According to r2SCAN+rVV10, an antiparallel bilayer of CdI2-type ZnCl2 on PtS2 in AbC CbA stacking (sites lettered from the bottom, anions in capitals, strained to a common lattice) (remark: not checked against measurements) has a total energy relative to the AbC AcB stacking of 57.36 meV per unit cell, an interlayer gap Δz between the interfacial atomic planes of 3.695 Å and a ΔV (top vacuum − bottom vacuum) of 60.1 mV.

According to rev-vdW-DF2, ZrS2 under ZrSSe (Se-Zr-S from the bottom), AbC BaC-stacked bilayer (sites lettered from the bottom, anions in capitals, strained to a common lattice) (remark: not checked against measurements; sensitive to the choice of valence shells) has a total energy relative to the AbC AcB stacking of 3.23 meV per unit cell and an interlayer gap Δz between the interfacial atomic planes of 3.037 Å.

At the optB86b-vdW level, a bilayer of SnSSe (Se-Sn-S from the bottom) on PtSe2 in AbC BaC stacking (sites lettered from the bottom, anions in capitals, strained to a common lattice) (remark: not checked against measurements; sensitive to the choice of valence shells) shows a total energy relative to the AbC AcB stacking of -3.11 meV per unit cell and an interlayer gap Δz between the interfacial atomic planes of 3.011 Å.

According to r2SCAN+rVV10, ZrSe2 under ZrSSe (S-Zr-Se from the bottom), AbC BaC-stacked bilayer (sites lettered from the bottom, anions in capitals, strained to a common lattice) (remark: not checked against measurements) has a total energy relative to the AbC AcB stacking of -0.18 meV per unit cell, an interlayer gap Δz between the interfacial atomic planes of 3.124 Å, a ΔV (top vacuum − bottom vacuum) of -109.0 mV, an interlayer shear mode of rigid layers of 13.7 1/cm, an interlayer breathing mode frequency in the rigid-layer approximation of 32.6 1/cm and an electron transfer between the layers (positive when the upper layer gains electrons) of 0.95 ×10¹² cm⁻².